DFT results

Task: estimate the RPA@r²SCAN result for SiGe3C4 (P-43m).
Answer: enthalpy of mixing ΔH_mix from the F-43m end members SiC and GeC 6.400 meV per atom

Q: What does LDA give for CdI2-type HfS₂ (+1.5% biaxial strain in the (0001) plane, other dimensions held)?
A: The lowest Γ-point phonon frequency excluding acoustic modes (imaginary reported as negative) is 152.5 cm-1.

Task: estimate the GGA-PBEsol result for Y₃PdGa₂ (P4/mmm) (remark: without LO-TO splitting).
Answer: maximum zone-center phonon frequency (no LO-TO splitting) 182 cm-1

Task: estimate the HSE result for Ti₂VAu (P4₂/mmc).
Answer: density of states within about 0.2 eV of the Fermi energy 0.555 states/eV per atom

Task: estimate the GGA-PBEsol result for ordered Mg₂Ta₀.₅Nb₀.₅N₃ (Cm).
Answer: mean electronic dielectric constant ε∞ 5.531 and direction-averaged n(0) 2.352

Q: What does PET-MAD-S 1.6 (machine-learned potential) give for SrCaNI (P-3m1) (remark: without LO-TO splitting)?
A: The maximum zone-center phonon frequency (no LO-TO splitting) is 450 cm-1.

Q: What does HSE03 give for CrRh2Sn (I4/mmm) (+2% uniaxial strain along [110], other dimensions held)?
A: The net magnetic moment μ is 0.00 μB/atom.

Q: What does HSE give for Al₂NP (Pmc2₁) (-1.5% uniaxial strain along [010])?
A: The calculated direct gap Eg,dir is 1.699 eV.

Task: estimate the PET-MAD-S 1.6 (machine-learned potential) result for PbZn₃S₃Te (P3m1).
Answer: average volume per atom 25.0 Å3/atom

Q: What does TM give for ordered LiIn₀.₅Al₀.₅Se₂ (I-4)?
A: The conduction-band effective mass is 0.28 m_e.

Task: estimate the r²SCAN result for argutite (GeO₂) (-0.75% biaxial strain in the (110) plane).
Answer: ε⊥ (normal to the (110) plane) 0.255 %

Task: estimate the r²SCAN result for ordered Ba₀.₅Sr₁.₅Zn (P4mm).
Answer: lowest Γ-point phonon frequency excluding acoustic modes (imaginary reported as negative) 29.90 cm-1